First-principles data

Formula & Case & Method & Remark & Total-energy difference from the preferred dopant configuration with site point group 3m [eV] & Average first-shell distance around tungsten [Å] & Minimum nearest-neighbor bond length d$_{min}$ of W [Å] & Maximum nearest-neighbour distance of W [Å] & W off-centering distance [Å] & Total magnetic moment per dopant [μB] \\
\hline
InGaZnO4 (R3m) with W on 4% of the Ga sites (4.9×10²⁰ cm⁻³) & crystal with Ga and Zn in separate layers, periodic array of neutral dopants, at the undoped r2SCAN lattice, a competing form, site symmetry m & r2SCAN & not checked against measurements & 0.01 & 1.978 & 1.843 & 2.021 & 0.27 & 1.62 \\